[RPBE on r2SCAN+rVV10 geometries] a shorted capacitor of polar (Pca21) Hf0.5Zr0.5O2 (001) between Ti-ended TiN(111) electrodes, 10 cation planes thick, ordered alloy, rock-salt TiN strained to fit the film, abrupt single-domain model, polarization counted from cubic fluorite (remark: the same calculation in HSE06 missed its lab check; the film became distorted at an interface): electron injection barrier at the electrode from which the polarization points away = 0.73 eV, Φ_n (P pointing toward the interface) = 0.42 eV, φ_Bp at the interface where P points from the electrode into the film = 3.40 eV, hole Schottky barrier height with polarization pointing toward the interface = 3.71 eV
[RPBE on r2SCAN+rVV10 geometries] Pt(111)/w-Al₀.₆₇Sc₀.₃₃N(0001)/Pt(111) capacitor in short circuit, 8 cation planes thick, ordered alloy with zigzag chains of the rarer cation, fcc Pt strained to fit the film, abrupt single-domain model, with 2/3 N added for each outermost cation at its top interface, polarized toward the top interface (remark: the same calculation in HSE06 missed its lab check): electron injection barrier at the electrode from which the polarization points away = 1.60 eV, Φ_n (P pointing toward the interface) = 1.97 eV, φ_Bp at the interface where P points from the electrode into the film = 1.36 eV, hole Schottky barrier height with polarization pointing toward the interface = 0.99 eV
[TASK on r2SCAN+rVV10 geometries] shorted capacitor of monoclinic (P21/c) HfO2 (001) between Si-ended CoSi2(001) electrodes, 8 cation planes thick, clamped to the polar phase's lattice, twofold axis a along the polar phase's long axis, fluorite-type CoSi2 strained to fit the film, abrupt single-domain model (remark: the same calculation in HSE06 missed its lab check; the electrode is strained by up to 5.6%): (φ_n,top + φ_n,bottom)/2 = 1.29 eV, mean VBO of the two electrode interfaces (E_F − E_V) = 4.17 eV
[PBEsol on r2SCAN+rVV10 geometries] a shorted capacitor of tetragonal (P4mm) BaTiO3 (001) between IrO2-ended SrIrO3(001) electrodes, 17 cation planes thick, ending in BaO, cubic perovskite SrIrO3 strained to fit the film, abrupt single-domain model (remark: the same calculation in HSE06 missed its lab check; a band edge is near the Fermi level in r2SCAN+rVV10, so carriers may spill into the film): electron injection barrier at the electrode from which the polarization points away = 0.67 eV, Φ_n (P pointing toward the interface) = -0.03 eV, φ_Bp at the interface where P points from the electrode into the film = 1.13 eV, hole Schottky barrier height with polarization pointing toward the interface = 1.83 eV
[HSE06 band edges on the r2SCAN+rVV10 line-up] ferroelectric Pca2_1 Hf₀.₅Zr₀.₅O₂(001) film sandwiched between Mo(110) electrodes under short-circuit conditions, 8 cation planes thick, ordered alloy, bcc Mo strained to fit the film, abrupt single-domain model, polarization counted from cubic fluorite, with W in place of all the outermost cations and 1 O added for each outermost cation at its top interface, polarized toward the top interface (remark: this method missed its lab check): electron injection barrier at the electrode from which the polarization points away = 2.09 eV, Φ_n (P pointing toward the interface) = 1.84 eV, φ_Bp at the interface where P points from the electrode into the film = 3.68 eV, hole Schottky barrier height with polarization pointing toward the interface = 3.93 eV
[HSE06 band edges on the r2SCAN+rVV10 line-up] metal-ferroelectric-metal stack of (001)-oriented P4mm PbTiO₃ and Pt(001) electrodes at zero bias, 17 cation planes thick, ending in TiO2, fcc Pt strained to fit the film, abrupt single-domain model, with Hf in place of all the outermost cations at its top interface, polarized toward the top interface (remark: this method missed its lab check): electron injection barrier at the electrode from which the polarization points away = 1.58 eV, Φ_n (P pointing toward the interface) = 2.19 eV, φ_Bp at the interface where P points from the electrode into the film = 1.40 eV, hole Schottky barrier height with polarization pointing toward the interface = 0.79 eV
[HSE06 band edges on the r2SCAN+rVV10 line-up] ferroelectric o-phase (Pca21) Hf₀.₅Zr₀.₅O₂ (001) layer between two grounded N-terminated VN (111) contacts, 8-cation-layer ordered-alloy film, NaCl-type VN coherently strained to it, single domain, atomically abrupt interfaces, cubic fluorite as the polarization reference (remark: this method missed its lab check; an electrode reconstructed; sensitive to spin): electron injection barrier at the electrode from which the polarization points away = 2.37 eV, Φ_n (P pointing toward the interface) = 3.41 eV, φ_Bp at the interface where P points from the electrode into the film = 3.47 eV, hole Schottky barrier height with polarization pointing toward the interface = 2.42 eV
[HSE06 band edges on the r2SCAN+rVV10 line-up] a shorted capacitor of wurtzite Al0.67Sc0.33N (0001) between SrO-ended SrNbO3(001) electrodes, 8 cation planes thick, ordered alloy with zigzag chains of the rarer cation, cubic perovskite SrNbO3 strained to fit the film, abrupt single-domain model (remark: this method missed its lab check; an electrode reconstructed; carriers spilled into the film in r2SCAN+rVV10, so barriers and fields reflect a pinned band edge, not the interface): electron injection barrier at the electrode from which the polarization points away = 1.73 eV, Φ_n (P pointing toward the interface) = -0.65 eV, φ_Bp at the interface where P points from the electrode into the film = 1.60 eV, hole Schottky barrier height with polarization pointing toward the interface = 3.98 eV
[PBEsol with a finer k-mesh on r2SCAN+rVV10 geometries] Pca21 Hf₀.₅Zr₀.₅O₂(001) capacitor with LaO-terminated LaNiO₃(001) electrodes under short-circuit boundary conditions, 8 cation planes thick, ordered alloy, cubic perovskite LaNiO3 strained to fit the film, abrupt single-domain model, polarization counted from cubic fluorite (remark: the same calculation in HSE06 missed its lab check; the electrode is strained by up to 6.2%; an electrode reconstructed): electron injection barrier at the electrode from which the polarization points away = 2.69 eV, Φ_n (P pointing toward the interface) = 2.39 eV, φ_Bp at the interface where P points from the electrode into the film = 1.32 eV, hole Schottky barrier height with polarization pointing toward the interface = 1.62 eV
[LDA on r2SCAN+rVV10 geometries] a shorted capacitor of wurtzite Al0.67Sc0.33N (0001) between N-ended VN(111) electrodes, 8 cation planes thick, ordered alloy with zigzag chains of the rarer cation, rock-salt VN strained to fit the film, abrupt single-domain model (remark: the same calculation in HSE06 missed its lab check; an electrode reconstructed; sensitive to spin): electron injection barrier at the electrode from which the polarization points away = 1.89 eV, Φ_n (P pointing toward the interface) = 1.85 eV, φ_Bp at the interface where P points from the electrode into the film = 0.76 eV, hole Schottky barrier height with polarization pointing toward the interface = 0.80 eV
[HSE06 band edges on the r2SCAN+rVV10 line-up] shorted SrNbO₃(001)/KNbO₃(001)/SrNbO₃(001) MFM stack (tetragonal P4mm ferroelectric, SrO electrode termination), 17 cation planes with NbO₂ outermost, SrNbO₃ (Pm-3m perovskite) strained to the film's in-plane cell, sharp-interface monodomain model (remark: this method missed its lab check; sensitive to the k-mesh; carriers spilled into the film in r2SCAN+rVV10, so barriers and fields reflect a pinned band edge, not the interface; rough, as the potential in the film isn't linear): electron injection barrier at the electrode from which the polarization points away = -0.26 eV, Φ_n (P pointing toward the interface) = -0.16 eV, φ_Bp at the interface where P points from the electrode into the film = 3.15 eV, hole Schottky barrier height with polarization pointing toward the interface = 3.04 eV
[spin-polarized r2SCAN+rVV10 on geometries relaxed without spin] (001)-oriented ferroelectric BaTiO₃ film (P4mm) sandwiched between short-circuited nickel-terminated NiAl(001) electrodes, 16 cation planes thick, ending in TiO2 below and BaO above, CsCl-type NiAl strained to fit the film, abrupt single-domain model, polarized toward the top interface, reached by spontaneous reversal from the opposite polarity (remark: the same calculation in HSE06 missed its lab check; a band edge is near the Fermi level in r2SCAN+rVV10, so carriers may spill into the film): electron injection barrier at the electrode from which the polarization points away = 0.30 eV, Φ_n (P pointing toward the interface) = 0.20 eV, φ_Bp at the interface where P points from the electrode into the film = 1.92 eV, hole Schottky barrier height with polarization pointing toward the interface = 2.02 eV
[RPBE on r2SCAN+rVV10 geometries] wurtzite-type GaN(0001) capacitor with N-terminated NbN(111) electrodes at zero bias, thickness 8 cation planes, B1-NbN strained in plane to the ferroelectric, atomically sharp interfaces, monodomain (remark: the same calculation in HSE06 missed its lab check; in GaN, electron barriers came out too high and hole barriers too low): electron injection barrier at the electrode from which the polarization points away = 1.30 eV, Φ_n (P pointing toward the interface) = 0.94 eV, φ_Bp at the interface where P points from the electrode into the film = 0.73 eV, hole Schottky barrier height with polarization pointing toward the interface = 1.09 eV
[r2SCAN+rVV10] Nb(110)/w-Al₀.₆₇Sc₀.₃₃N(0001)/Nb(110) capacitor in short circuit, film thickness: 8 cation planes, alloy order: zigzag minority-cation chains, electrodes: bcc Nb strained to the film, interfaces: abrupt, single domain (remark: the same calculation in HSE06 missed its lab check; the electrode is strained by up to 5.1%): electron injection barrier at the electrode from which the polarization points away = 0.76 eV, Φ_n (P pointing toward the interface) = 0.88 eV, φ_Bp at the interface where P points from the electrode into the film = 2.54 eV, hole Schottky barrier height with polarization pointing toward the interface = 2.43 eV
[HSE06 band edges on the r2SCAN+rVV10 line-up] (001)-oriented ferroelectric KNbO₃ film (P4mm) sandwiched between short-circuited nickel-terminated NiAl(001) electrodes, single-domain KO-terminated slab, 17 cation layers thick, CsCl-type NiAl constrained to the slab's in-plane lattice, abrupt contacts (remark: this method missed its lab check; a band edge is near the Fermi level in r2SCAN+rVV10, so carriers may spill into the film): electron injection barrier at the electrode from which the polarization points away = 1.20 eV, Φ_n (P pointing toward the interface) = 0.31 eV, φ_Bp at the interface where P points from the electrode into the film = 1.71 eV, hole Schottky barrier height with polarization pointing toward the interface = 2.60 eV
[PBEsol on r2SCAN+rVV10 geometries] polar o-phase (Pca21) ZrO₂(001) with NiAl(110) top and bottom contacts shorted together, thickness 8 cation planes, CsCl-structured NiAl strained in plane to the ferroelectric, atomically sharp interfaces, monodomain, polarization with respect to the cubic fluorite phase (remark: the same calculation in HSE06 missed its lab check; the electrode is strained by up to 7.8%; an electrode reconstructed): electron injection barrier at the electrode from which the polarization points away = 1.23 eV, Φ_n (P pointing toward the interface) = 0.87 eV, φ_Bp at the interface where P points from the electrode into the film = 2.64 eV, hole Schottky barrier height with polarization pointing toward the interface = 2.99 eV